Task: estimate the r2SCAN-D4//ωB97X-D3(BJ) result for gaseous IrH(acac)(OH) (acac: acetylacetonate).
Answer: ET − ES 10.6 kJ mol⁻¹

Q: What does optB86b-vdW give for a parallel-aligned van der Waals bilayer of MoSi2N4 with an AbBcBbA bottom layer and a BcCaCcB top layer (sites lettered from the bottom, anions in capitals) (remark: not checked against measurements)?
A: The electrostatic potential difference (vacuum above minus vacuum below) is 137.1 mV, the interlayer shear mode (SM) frequency for rigid layers is 17.7 cm⁻¹, the ω_LBM (rigid layers) is 32.8 cm⁻¹ and the avg. ESP at upper-layer atoms minus avg. ESP at lower-layer atoms is 134.0 mV.

Q: What does DFT-r2SCAN give for H_i in amorphous InGaZnO4 with a low mass density of 5.53 g/cm³ (remark: a learned potential made the glass; not checked against measurements)?
A: The standard deviation across sites of the minimum activation energy for a single proton jump to another O, in the +1 charge state is 0.29 eV.

Task: estimate the DFT-r2SCAN result for titanium at the coincidence-lattice interface of rhodium (111) with the (0001) face of β-phase Si3N4 (substituting on the most open Rh site, one solute atom per 1.56 nm², matched at 25:3 surface cells, rotated by 30°, Si3N4 strained by 2% and 2%) (remark: not checked against measurements; an idealized interface, with no sites tried inside the Si3N4; the solute relaxes over 1 Å off that site).
Answer: E_seg vs. substitutional solute in bulk Rh (E_seg < 0: segregation favored) -0.08 eV

Task: estimate the DFT-PBEsol result for the band of the Mo-O stretch of O bonded to two Hf and Mo (one mode per cell) at the reacting site after the step MoO2Cl2 → MoO2Cl* + Cl* on bare monoclinic HfO2(-111) (1.3 nm² cell) (remark: the product may have lower forms).
Answer: d_avg of the bonds involved in the stretching mode 1.847 Å

Q: What does transition-state theory with Eckart tunneling on r2SCAN-D4//ωB97X-D3(BJ) give for the gas-phase oxidative addition Ru(dmbd)(CO)2 + CH3OH → RuH(CH3O)(dmbd)(CO)2 (dmbd: 2,3-dimethylbutadiene) (remark: the same calculation in ωB97M-V missed its lab check on rates; part of the path wasn't followed, so the barrier may be higher; may be far slower at low pressure)?
A: The log₁₀ of the second-order rate constant (cm³ molecule⁻¹ s⁻¹) in the infinite-pressure limit at 100 °C is -24.5, the log₁₀ of the second-order rate constant (cm³ molecule⁻¹ s⁻¹) in the infinite-pressure limit at 200 °C is -22.5, the log₁₀ of the second-order rate constant (cm³ molecule⁻¹ s⁻¹) in the infinite-pressure limit at 300 °C is -21.2 and the log₁₀ of the second-order rate constant (cm³ molecule⁻¹ s⁻¹) in the infinite-pressure limit at 400 °C is -20.2.

Q: What does HSE06 on r2SCAN+rVV10 geometries give for o-ZrO2 (Pca2₁, polar) (stress-free)?
A: The calculated VBM–CBM gap is 5.52 eV.

Q: What does PBE0-D3(BJ) give for gaseous LaCp2(OH)?
A: The total dipole moment is 0.94 D, the HOMO level is -6.34 eV, the calculated ΔE_HOMO-LUMO is 5.10 eV, the zero-point vibrational correction is 468.8 kJ mol⁻¹, the standard molar entropy S°_m(298 K) is 482 J/(mol K) and the harmonic vibrational frequency of the most intense IR band is 782 cm⁻¹.

Task: estimate the PBEsol (partly with r2SCAN force constants) + T-matrix and Boltzmann transport result for Sn on Si's site in 4H-SiC [P63mc] (4H polytype, hexagonal (h) Si site, neutral, 1e20 defects/cm³, 300 K, relaxation-time approximation) (remark: the same calculation in r2SCAN missed its lab check; from a small supercell, whose images affect the defect strongly).
Answer: ν at 50% cumulative κL 2.6 THz and Λph at 50% cumulative κph 670 nm

Task: estimate the B2GP-PLYP-D3(BJ)//ωB97X-D3(BJ) result for the gas-phase dissociative electron attachment e⁻ + Hf(NMe2)2(OEt) → Hf(NMe2)(OEt) + NMe2⁻ (remark: not checked against measurements).
Answer: thermochemical threshold Eth(0 K) 3.29 eV

Q: What does DFT-r2SCAN give for polar orthorhombic (Pca21) ZrO2 with uncompensated vacancies on 1.56% of the O sites ((111) film at 0% biaxial strain, Zr32O63 cell) (remark: not checked against measurements)?
A: The εr^S (static, mean) is 25.8, the through-thickness static dielectric constant at fixed strain is 25.9, the average ion-clamped dielectric constant ε∞ is 5.25, the static relative permittivity εr along the long axis a at constant strain is 22.0, the clamped static relative permittivity along b is 27.8 and the low-frequency dielectric constant along [001], the polar axis, at constant strain is 27.6.

Q: What does RPBE on r2SCAN geometries give for Mg migration by the vacancy mechanism in TiSi2 [Fddd] (on Si's site, paired with a vacancy of Si, axes a < b < c) (remark: not checked against measurements; activation energies built on it missed their lab check)?
A: The 3D migration barrier is 1.03 eV and the energy of the highest solute–vacancy exchange transition state above the lowest-energy solute–vacancy pair is 0.26 eV.